## gas-phase protolysis TaH2Cp2F + HF → TaHCp2F2 + H2
ωB97M-V//ωB97X-D3(BJ) results
remark: this method missed its lab check on transition metals' reaction enthalpies
enthalpy of reaction at 298 K: -90.3 kJ/mol
free enthalpy of reaction ΔrG at 100 °C and 1 bar: -84.7 kJ/mol
free enthalpy of reaction ΔrG at 200 °C and 1 bar: -83.3 kJ/mol
free enthalpy of reaction ΔrG at 300 °C and 1 bar: -82.1 kJ/mol
free enthalpy of reaction ΔrG at 400 °C and 1 bar: -81.0 kJ/mol